First-principles data

## gaseous P(OH)(OiPr)2⁻, doublet, in loosely held pieces, anion of: hydroxydiisopropoxyphosphine
ωB97X-D3(BJ) results
Hirshfeld charge on the P atom: -0.06 e
Hirshfeld spin population on the P atom: 0.69